Computed values

r2SCAN+rVV10 predicts that triclinic C7H5ClN4 [P-1] has a mean atoms-in-molecules (AIM) basin volume for C of 9.8 Å³, a mean atoms-in-molecules (AIM) basin volume for H of 6.0 Å³, a mean atoms-in-molecules (AIM) basin volume for N of 12.8 Å³ and a mean atoms-in-molecules (AIM) basin volume for Cl of 31.0 Å³. r2SCAN+rVV10 gives tetragonal K2Cs2OCl2 [I4/mmm] a mean atoms-in-molecules (AIM) basin volume for Cs of 40.5 Å³, a mean atoms-in-molecules (AIM) basin volume for K of 20.2 Å³, a mean atoms-in-molecules (AIM) basin volume for O of 18.4 Å³ and a mean atoms-in-molecules (AIM) basin volume for Cl of 38.9 Å³. DFT-r2SCAN predicts that tetragonal CoTa4P [I422] has a mean atoms-in-molecules (AIM) basin volume for Ta of 15.5 Å³, a mean atoms-in-molecules (AIM) basin volume for Co of 13.7 Å³ and a mean atoms-in-molecules (AIM) basin volume for P of 16.4 Å³. r2SCAN+rVV10 predicts that monoclinic C15H11Br2MnN3 [C2/c] has a mean atoms-in-molecules (AIM) basin volume for Mn of 12.6 Å³, a mean atoms-in-molecules (AIM) basin volume for C of 10.0 Å³, a mean atoms-in-molecules (AIM) basin volume for N of 13.5 Å³, a mean atoms-in-molecules (AIM) basin volume for H of 6.1 Å³ and a mean atoms-in-molecules (AIM) basin volume for Br of 42.6 Å³. DFT-r2SCAN predicts that Ag2Au3Zn2 [Immm] has a mean atoms-in-molecules (AIM) basin volume for Ag of 16.3 Å³, a mean atoms-in-molecules (AIM) basin volume for Au of 19.7 Å³ and a mean atoms-in-molecules (AIM) basin volume for Zn of 12.6 Å³. r2SCAN+rVV10 predicts that rhombohedral Hf4LaSe8 [R-3m] has a mean atoms-in-molecules (AIM) basin volume for La of 22.0 Å³, a mean atoms-in-molecules (AIM) basin volume for Hf of 13.7 Å³ and a mean atoms-in-molecules (AIM) basin volume for Se of 32.7 Å³. DFT-r2SCAN predicts that tetragonal AlThLiSi2 [I-4m2] has a mean atoms-in-molecules (AIM) basin volume for Li of 3.2 Å³, a mean atoms-in-molecules (AIM) basin volume for Th of 23.8 Å³, a mean atoms-in-molecules (AIM) basin volume for Al of 10.7 Å³ and a mean atoms-in-molecules (AIM) basin volume for Si of 27.3 Å³. DFT-r2SCAN gives orthorhombic Al3CuCa4 [Pmm2] a mean atoms-in-molecules (AIM) basin volume for Ca of 16.8 Å³, a mean atoms-in-molecules (AIM) basin volume for Cu of 37.2 Å³ and a mean atoms-in-molecules (AIM) basin volume for Al of 37.4 Å³. r2SCAN+U gives Li5VO4F [Cc] a mean atoms-in-molecules (AIM) basin volume for Li of 3.1 Å³, a mean atoms-in-molecules (AIM) basin volume for V of 8.3 Å³, a mean atoms-in-molecules (AIM) basin volume for O of 17.1 Å³ and a mean atoms-in-molecules (AIM) basin volume for F of 15.5 Å³. r2SCAN+rVV10 gives monoclinic C2H8Cl3CuN [C2/c] a mean atoms-in-molecules (AIM) basin volume for N of 10.3 Å³, a mean atoms-in-molecules (AIM) basin volume for H of 5.4 Å³, a mean atoms-in-molecules (AIM) basin volume for Cu of 11.7 Å³, a mean atoms-in-molecules (AIM) basin volume for C of 9.6 Å³ and a mean atoms-in-molecules (AIM) basin volume for Cl of 29.5 Å³. r2SCAN+U gives orthorhombic PuInSc2O8 [Cmmm] a mean atoms-in-molecules (AIM) basin volume for Sc of 8.6 Å³, a mean atoms-in-molecules (AIM) basin volume for In of 11.9 Å³, a mean atoms-in-molecules (AIM) basin volume for Pu of 12.9 Å³ and a mean atoms-in-molecules (AIM) basin volume for O of 13.9 Å³. DFT-r2SCAN predicts that monoclinic Ni8BP2 [C2/m] has a mean atoms-in-molecules (AIM) basin volume for Ni of 9.9 Å³, a mean atoms-in-molecules (AIM) basin volume for B of 7.8 Å³ and a mean atoms-in-molecules (AIM) basin volume for P of 11.9 Å³. r2SCAN+U gives monoclinic NpRb2O2Cl4 [C2/m] a mean atoms-in-molecules (AIM) basin volume for Rb of 28.4 Å³, a mean atoms-in-molecules (AIM) basin volume for Np of 15.9 Å³, a mean atoms-in-molecules (AIM) basin volume for O of 18.7 Å³ and a mean atoms-in-molecules (AIM) basin volume for Cl of 32.7 Å³. DFT-r2SCAN gives tetragonal V2TaHfGe2 [P4mm] a mean atoms-in-molecules (AIM) basin volume for Hf of 14.2 Å³, a mean atoms-in-molecules (AIM) basin volume for Ta of 17.3 Å³, a mean atoms-in-molecules (AIM) basin volume for V of 11.8 Å³ and a mean atoms-in-molecules (AIM) basin volume for Ge of 19.8 Å³. DFT-r2SCAN predicts that Rh2TaSn [I4/mmm] has a mean atoms-in-molecules (AIM) basin volume for Rh of 17.2 Å³, a mean atoms-in-molecules (AIM) basin volume for Ta of 13.6 Å³ and a mean atoms-in-molecules (AIM) basin volume for Sn of 16.3 Å³. r2SCAN+U predicts that trigonal RhFeF6 [P-31c] has a mean atoms-in-molecules (AIM) basin volume for Fe of 7.3 Å³, a mean atoms-in-molecules (AIM) basin volume for Rh of 11.6 Å³ and a mean atoms-in-molecules (AIM) basin volume for F of 12.7 Å³. DFT-r2SCAN gives Ca4MgSn3 [I4/mcm] a mean atoms-in-molecules (AIM) basin volume for Ca of 16.0 Å³, a mean atoms-in-molecules (AIM) basin volume for Mg of 9.2 Å³ and a mean atoms-in-molecules (AIM) basin volume for Sn of 51.7 Å³. DFT-r2SCAN predicts that orthorhombic Au6Pd5Mg [Cmmm] has a mean atoms-in-molecules (AIM) basin volume for Mg of 5.4 Å³, a mean atoms-in-molecules (AIM) basin volume for Pd of 15.8 Å³ and a mean atoms-in-molecules (AIM) basin volume for Au of 18.5 Å³. r2SCAN+rVV10 predicts that Tl2ScGaCl6 [R-3] has a mean atoms-in-molecules (AIM) basin volume for Tl of 32.5 Å³, a mean atoms-in-molecules (AIM) basin volume for Sc of 9.5 Å³, a mean atoms-in-molecules (AIM) basin volume for Ga of 22.2 Å³ and a mean atoms-in-molecules (AIM) basin volume for Cl of 30.3 Å³. DFT-r2SCAN predicts that YMg4Cu [Pmma] has a mean atoms-in-molecules (AIM) basin volume for Y of 22.1 Å³, a mean atoms-in-molecules (AIM) basin volume for Mg of 14.6 Å³ and a mean atoms-in-molecules (AIM) basin volume for Cu of 47.4 Å³. DFT-r2SCAN gives orthorhombic AuMn2Ge2 [Pmma] a mean atoms-in-molecules (AIM) basin volume for Mn of 11.6 Å³, a mean atoms-in-molecules (AIM) basin volume for Au of 20.2 Å³ and a mean atoms-in-molecules (AIM) basin volume for Ge of 19.1 Å³. DFT-r2SCAN gives rhombohedral Sc8CS4 [R-3m] a mean atoms-in-molecules (AIM) basin volume for Sc of 16.1 Å³, a mean atoms-in-molecules (AIM) basin volume for C of 19.6 Å³ and a mean atoms-in-molecules (AIM) basin volume for S of 24.7 Å³. DFT-r2SCAN predicts that La3Ir2Zn4 [C2/m] has a mean atoms-in-molecules (AIM) basin volume for La of 22.1 Å³, a mean atoms-in-molecules (AIM) basin volume for Ir of 28.0 Å³ and a mean atoms-in-molecules (AIM) basin volume for Zn of 19.2 Å³. DFT-r2SCAN gives rhombohedral Ga15In2Mg2 [R-3m] a mean atoms-in-molecules (AIM) basin volume for Mg of 6.8 Å³, a mean atoms-in-molecules (AIM) basin volume for In of 26.0 Å³ and a mean atoms-in-molecules (AIM) basin volume for Ga of 20.8 Å³.